Computed values

gas-phase dissociative ionization e⁻ + FeCpMe(CO) → FeCpMe + CO⁺ + 2 e⁻ by r2SCAN-D4//ωB97X-D3(BJ) (remark: not checked against measurements; a structure keeps a stray imaginary mode) -> 0 K thermochemical limit for the reaction 15.27 eV
(101) surface of α-cristobalite SiO2 with a single-silanol density of 4.9 nm⁻², N atom (in C6H19HfN4; bonded to 2 C and Hf; one of 2 alike) of the adsorbed product of the step O-Hf(NEtMe)3* + N2H4 → O-Hf(NEtMe)2(NHNH2)* + HNEtMe (earlier: Hf(NEtMe)4 binds at O-H and loses NEtMe as HNEtMe), areal coverage of 0.61 per square nanometer by HSE06 ΔSCF on r2SCAN+rVV10 geometries (remark: its lab check passed, but had no case like this; the product may have lower forms) -> N 1s binding energy (referenced to the vacuum level of the adsorbate-free surface, calibrated to one measured line) 403.06 eV
N substituting for O, with F added, near the a-Al2O3/a-InGaZnO4 interface, a-InGaZnO4 side of interface 1, d = 2.5 Å by TASK (remark: one site in one model; the glass itself may hold the carrier; includes a wider rearrangement of the stack; an unsure charge correction; the same calculation in HSE06 missed its lab check) -> thermodynamic transition level ε(+1/-2) relative to the valence band maximum of amorphous InGaZnO4 0.73 eV
initially unpassivated TiN(100) with hydrogen adsorbed to an areal density of 2.8 atoms/nm², reaction H(g) → H(surface), periodic surface cell, 0.71 nm² in area by RPBE//r2SCAN+rVV10 (remark: not checked against measurements) -> mean energy of reaction for building up this coverage from zero -1.90 eV
low-density amorphous InGaZnO4 (4.75 g/cm³), O atom (bonded to 2 In and 1 Zn; to 3 In and 1 Zn without the defect; 3.81 Å from the defect) at interstitial H (charge +1; as a hydroxyl; nearest metals In at 2.5 Å, In at 2.6 Å, In at 2.7 Å, Zn at 2.9 Å and Ga at 3.2 Å) by LAK on r2SCAN geometries (remark: such values missed their lab check; a learned potential made the glass) -> ¹⁷O quadrupolar coupling constant C_Q 4.05 MHz
free-standing (010) slab of antipolar orthorhombic (Pbca) ZrO2 with 2 cation layers, indexed with a = 10.1 Å, b = 5.3 Å, c = 5.1 Å, no adsorbates by r2SCAN+rVV10 (remark: not checked against measurements; the film left that phase as it relaxed, and what it became depends on the search) -> half the slab's total excess 2D stress along the 5.08 Å lattice vector (tensile positive) -1.54 N/m, half the slab's total excess 2D stress perpendicular to the 5.08 Å lattice vector (tensile positive) -3.47 N/m, magnitude of the shear component of the excess stress per face along the 5.08 Å axis 0.00 N/m
the 180° domain wall on (010) in polar orthorhombic (Pca21) Hf0.5Zr0.5O2, with the tetragonal pattern reversed and the polar layers in register, which is locally Pbca, cations ordered in planes that alternate along c, at -2% biaxial strain across the polar axis by HSE06 on r2SCAN+rVV10 geometries (remark: not checked against measurements) -> theoretical VBM–CBM gap (of a single domain, on the supercell's k-mesh) 5.64 eV, theoretical VBM–CBM gap (with the walls, on the supercell's k-mesh) 5.63 eV, ΔE_VBM relative to a single domain -0.01 eV, conduction band offset relative to a single domain -0.03 eV
Sn-on-Ga substitutional defect near the amorphous HfO2/amorphous InGaZnO4 heterointerface, 3.3 Å into the amorphous InGaZnO4 from interface 1, at a site bonded to 4 O, Fermi level at the VBM of amorphous InGaZnO4, against grey Sn and α-Ga by HSE06 (remark: one site in one model; includes a wider rearrangement of the stack; not converged with the cell's size; a hybrid's energy for a metal is a doubtful reference; not checked against measurements) -> defect formation energy E_f for q = +1 -1.54 eV
bare ruthenium(0001), reaction HfCp2Cl2 → C10H9Cl2Hf* + H* (by C-H scission; HfCp2Cl2 = dichlorobis(cyclopentadienyl)hafnium) at a full inhibitor layer of (dimethylamino)trimethylsilane (bound by SiMe3(NMe2) → SiC5H14N* + ½ H2; 1.9 per nm²), supercell area 1.57 nm², p_gas = 10 Pa by transition-state theory on r2SCAN+rVV10 (remark: not checked against measurements; an unconfirmed saddle; the inhibitors move aside, over an unknown barrier; with estimated vibrations) -> log10(A / s⁻¹) for the reaction from the adsorbed state at 250 °C 12.2, lg(k/s⁻¹) for the reaction starting from the adsorbed state, 250 °C 12.4, log10 of the reverse rate constant in s⁻¹ at 250 °C 6.1, log10 of the reaction probability at 250 °C -0.9
gas-phase reaction SnCl3(NH2) → SnCl2(NH2) + Cl by r2SCAN-D4//PBE0-D3(BJ) -> bond dissociation energy at 298 K (as an enthalpy) 339.9 kJ/mol
H2O* + Cl* → HCl* + OH* on Ir(111) by RPBE//rev-vdW-DF2 (remark: not checked against measurements) -> energy change of the surface reaction, each species adsorbed on its own 1.33 eV
gas-phase reaction GeH3Br → GeH2Br + H by a collision-limit estimate on CCSD(T)//PBE0-D3(BJ) (remark: not checked against measurements) -> upper-limit estimate of log10(k∞ / s⁻¹) at T = 200 °C -21.3, upper-limit estimate of log10(k∞ / s⁻¹) at T = 300 °C -14.5, upper-limit estimate of log10(k∞ / s⁻¹) at T = 400 °C -9.8